compound  space group  method  result
NiCrSe₂  P2₁/c  r²SCAN+rVV10  average Bader volume per Ni atom 11.9 Å^3; average Bader volume per Cr atom 10.9 Å^3; average Bader volume per Se atom 26.5 Å^3
Ba₂Mg₄AlGe₃  P-4m2  r2SCAN meta-GGA  volume-specific absorption cross-section σ_abs/V of a small sphere in H₂O (400–700 nm) 12 μm²/μm³; volume-specific absorption cross-section σ_abs/V of a small sphere in H₂O (700–1350 nm) 8.1 μm²/μm³
BaFe(PO4)F2  P21/c  r²SCAN+U  shear modulus G 44.0 GPa; Young modulus 113 GPa; ν 0.28; ρ 4.60 g/cc; bulk modulus −V(∂P/∂V) 83.3 GPa; universal anisotropic index 0.50
TlNp2F8  C2/m  r²SCAN+U  mean atoms-in-molecules (AIM) charge on Tl 0.92 e; mean atoms-in-molecules (AIM) charge on Np 2.65 e; mean atoms-in-molecules (AIM) charge on F -0.78 e
BaNi(PO₄)₂  C2/m  r²SCAN+SOC  band gap E_g including spin-orbit coupling (r2SCAN) 0.86 eV
KCuRhF6  Imma  r²SCAN+U  n(K 3p) per atom summed over filled states 6.0; K 3p-band center vs. VBM (occupied states) -12.64 eV; n(Cu 3d) per atom summed over filled states 9.1; Cu 3d-band center vs. VBM (occupied states) -3.96 eV; n(Rh 4d) per atom summed over filled states 7.1; Rh 4d-band center vs. VBM (occupied states) -1.95 eV
C₅H₇Br₂ClN₂O  P2₁/c  HSE06 hybrid DFT  computed direct band gap 3.36 eV; computed E_g (with SOC) 3.36 eV
PuPd₆Hg  P4/mmm  r2SCAN meta-GGA  mean atoms-in-molecules (AIM) charge on Pu 1.48 e; mean atoms-in-molecules (AIM) charge on Pd -0.26 e; mean atoms-in-molecules (AIM) charge on Hg 0.10 e
C9H9ClO  Fdd2  r²SCAN+rVV10  E_above_hull 173 meV per atom; cohesive energy per atom 4.89 eV atom⁻¹; ρ 1.42 g/cc
Sc₂TiAl₉  P4/mmm  r2SCAN meta-GGA  ε_2^inter(0.5 eV) 44; ε_2^inter(0.75 eV) 29; ε_2^inter(1 eV) 21; ε_2^inter(1.25 eV) 19; ε_2^inter(1.5 eV) 19; ε_2^inter(2 eV) 29
C₁₅H₁₄O₂  P-1  r²SCAN+rVV10  shear modulus G 5.6 GPa; Young modulus 14.6 GPa; ν 0.29; ρ 1.37 g/cc; bulk modulus −V(∂P/∂V) 11.4 GPa; universal anisotropic index 1.8
C₁₆H₁₅N  P2₁  r²SCAN+rVV10  computed direct band gap 2.72 eV